Simulation summary

r²SCAN+rVV10 gives α-PbO<sub>2</sub>-structured TiO<sub>2</sub> with 2 In_Ti and 1 W_Ti substitutions in 16 formula units (lowest arrangement found, stress-free, space group P1) (remark: not checked against measurements; the α-PbO2-type cell's phonons weren't tested) an average bond length d<sub>av</sub> of Ti of 1.937 Å, an effective coordination number (ECN) of titanium of 5.4, an average bond length d<sub>av</sub> of W of 1.895 Å, an effective coordination number (ECN) of tungsten of 5.6, an average bond length d<sub>av</sub> of In of 2.130 Å and an effective coordination number (ECN) of indium of 5.9.

r²SCAN+rVV10 gives α-PbO2-type TiO2 with 1 Zn for Ti and 2 Sb for Ti in 16 formula units (lowest arrangement found, stress-free, space group C2) (remark: not checked against measurements; the α-PbO2-type cell's phonons weren't tested) an average bond length d<sub>av</sub> of Ti of 1.942 Å, an effective coordination number (ECN) of titanium of 5.5, an average bond length d<sub>av</sub> of Zn of 2.056 Å, an effective coordination number (ECN) of zinc of 5.6, an average bond length d<sub>av</sub> of Sb of 1.977 Å and an effective coordination number (ECN) of antimony of 6.